Calculations on an antimony-for-bismuth substitution (Sb(Bi)) in BiSn3Cu4 in Pmm2 (1 in every 4 substituted) with PBEsol yield a substitution energy of -0.29 eV.

With HISS, we obtain for a (10-10)-oriented surface of Nb5Ta4 in P-3m1 (film 12.0 angstroms in thickness) (remark: doubtful: it includes the strain energy of another functional's geometry) an E_surf of 2.82 J/m^2.

Calculations on the neutral tellurium self-interstitial (Te(i)) in La4AsTe7 in P-4m2 (24-atom simulation cell, with respect to the elemental phases) with r2SCAN-L (remark: doubtful: it includes the strain energy of another functional's geometry) yield a formation energy E_f of 3.51 eV.

Calculations on neutral antisite titanium on the niobium sublattice (Ti(Nb)) in Nb4TiC4 in I4/m (36-atom simulation cell, with respect to the elemental phases) with HSE06 (remark: doubtful: it includes the strain energy of another functional's geometry) yield a formation energy E_f of -0.66 eV.

Calculations on an aluminum-for-gallium substitution (Al(Ga)) in Ga2Ni5Pt in I4/mmm (1 in every 8 substituted) with PBEsol+DMFT yield a max. long-lived d moment (PM state) of 0.205 μB and a largest instantaneous d-shell moment m_inst of 1.016 μB.

With BEEF-vdW, we obtain for the neutral carbon interstitial (C(i)) in Al8Cu4Zr in Immm (26-atom simulation cell, with respect to the elemental phases) (remark: doubtful: it includes the strain energy of another functional's geometry) a formation energy E_f of 0.89 eV.

With AM05, we obtain for a lutetium-for-niobium substitution (Lu(Nb)) in L12 Ru3Nb (1 in every 8 substituted) a DOS near E_F (about ±0.4 eV) of 1.179 states/eV per atom.

Calculations on a (11-20)-oriented surface of delafossite CuScO2 in R-3m (film 9.6 angstroms in thickness) with vdW-DF3-opt2 yield an electron affinity (EA) of 2.41 eV.

With TM, we obtain for a neutral Ir vacancy in ZrTaIr2 in P4/mmm (32-atom cell, from the pure elements) (remark: doubtful: it includes the strain energy of another functional's geometry) a formation energy E_f of 3.01 eV.

Calculations on Al2InN2As in Cm with HSE06 yield a DOS near E_F (about ±0.4 eV) of 0.034 states/eV per atom.

With BEEF-vdW, we obtain for a (100)-oriented surface of TaNa2RbSe4 in I-42m (film 15.1 angstroms in thickness) an electron affinity (EA) of 4.01 eV.

With PBEsol, we obtain for a hafnium-for-copper substitution (Hf(Cu)) in roquesite (InCuS2) (1 in every 8 substituted) (remark: doubtful: the moment doesn't fit the electron count, so bands are partly filled on this k-mesh) a total spin moment per cell of 0.554 μB and a maximum spin magnetic moment on a single atom of 0.126 μB.

Calculations on the neutral selenium vacancy (V(Se)) (site 2 of 3) in Pb7S4Se3 in Cm (42-atom simulation cell, with respect to the elemental phases) with r2SCAN yield a formation energy E_f of 2.54 eV.

With HSE06, we obtain for Na substituting for Ca in CaFePN in P4/nmm (1 in 8) a DOS near E_F (about ±0.4 eV) of 0.123 states/eV per atom.

Calculations on a neutral Sc vacancy (13-fold site) in Sc3PtC in Imma (30-atom cell, from the pure elements) with BEEF-vdW (remark: doubtful: it includes the strain energy of another functional's geometry) yield a formation energy E_f of 3.05 eV.

Calculations on a (0001)-oriented surface of Cu2Rh in P-3m1 (film 6.3 angstroms in thickness) with BLYP yield an E_vac − E_F of 4.72 eV.

Calculations on a (110)-oriented surface of WTa5 in P4/mmm (film 9.2 angstroms in thickness) with HSE06 (remark: doubtful) yield a DOS near E_F (about ±0.2 eV) of 0.621 states/eV per atom.

Calculations on a (110)-oriented surface of Ni5Ir4 in I4/mmm (film 22.0 angstroms in thickness) with HSE06 yield a calculated E_gap of 0.00 eV.

With PBEsol+DMFT, we obtain for OsRu3Te4Se4 in C2/m a max. long-lived d moment (PM state) of 0.030 μB and a largest instantaneous d-shell moment m_inst of 1.362 μB.

With PBEsol+DMFT, we obtain for SnZnMnSe4 in Imma a max. long-lived d moment (PM state) of 4.460 μB and a largest instantaneous d-shell moment m_inst of 4.506 μB.

Calculations on the (11-20) surface of KLiTlSb in R3m (9.4 Å film) with N12 (remark: doubtful: it includes the strain energy of another functional's geometry) yield an E_surf of 0.30 J/m^2.

With HSE06, we obtain for a selenium-for-aluminum substitution (Se(Al)) in NbAlSr2O6 in Fm-3m (1 in every 4 substituted) (remark: doubtful: it includes the strain energy of another functional's geometry) a substitution energy of 10.82 eV.

Calculations on a (110)-oriented surface of Al3Rh2Ti in P4/mmm (film 6.2 angstroms in thickness) with SOGGA yield a calculated E_gap of 0.00 eV.

Calculations on CuPd2Zr in Pmmn with PBEsol yield a DOS near E_F (about ±0.4 eV) of 0.427 states/eV per atom.